Calculated properties

[rev-vdW-DF2] reaction Al(CH3CH(CH2)CH3)2(dmap)* → Al(CH3CH(CH2)CH3)2* + dmap* on Al-terminated NiAl(100), dmap: 1-dimethylamino-2-propoxide (remark: this method missed its lab check): activation barrier from the adsorbed reactant = 0.74 eV, energy of the transition state relative to the gas-phase reactant = -1.87 eV
[r²SCAN+rVV10] regular Si–O bond near the m-HfO2(001)/a-SiO2 interface, 0.6 Å into the amorphous SiO2 from interface 1, total charge 0, reaction: Si-O + HF → Si-F + H-O (remark: one path at one site in one model; the bonds that change differ from those named; an end point may not be fully relaxed; not checked against measurements): forward barrier = 1.60 eV